Simulation summary

When LaPd4Zn intermetallic (Cmmm) is calculated with DFT-HSE06 (remark: doubtful: it includes the strain energy of another functional's geometry), the E_f is -0.9 eV atom⁻¹.
When AlBr2I (C2/m) is calculated with MACE-MPA-0+D3(BJ) (machine-learned potential), the E_f is -1.3 eV atom⁻¹.